Simulation summary

Calculations on MnCrTiO6 (space group P4_2nm) with r²SCAN+U (remark: has imaginary modes; may be too low, without LO-TO splitting) yield an ω_max of 808 cm-1.

With DFT-r2SCAN, we obtain for Ca2NAt (space group R-3m) an ω_max of 456 cm-1, a highest zone-center longitudinal optical phonon frequency of 454 cm-1, a mean vibrational frequency of 188 cm-1, a Debye temperature θ_D from the average phonon frequency of 362 K, a largest gap in the phonon spectrum of 6 cm-1 and a zero-point energy of 35.0 meV per atom.

With r²SCAN+U, we obtain for MnCrF4 (space group P21/c) an ω_max of 581 cm-1, a highest zone-center longitudinal optical phonon frequency of 581 cm-1, a mean vibrational frequency of 251 cm-1, a Debye temperature θ_D from the average phonon frequency of 482 K, a largest gap in the phonon spectrum of 0 cm-1 and a zero-point energy of 46.8 meV per atom.

With DFT-r2SCAN, we obtain for monoclinic Gd2Mo3O12 an ω_max of 956 cm-1, a highest zone-center longitudinal optical phonon frequency of 956 cm-1, a mean vibrational frequency of 378 cm-1, a Debye temperature θ_D from the average phonon frequency of 724 K, a largest gap in the phonon spectrum of 192 cm-1 and a zero-point energy of 70.2 meV per atom.